## a-InGaZnO4 with interstitial H, sample #3 (168 atoms), Fermi level at the CBM, relative to ½H2
HSE06 results
remark: a learned potential made the glass; not checked against measurements; includes a lasting rearrangement of the glass
formation energy E_f at the most favorable site for OH with two neighboring trapped electrons at charge -1: -0.35 eV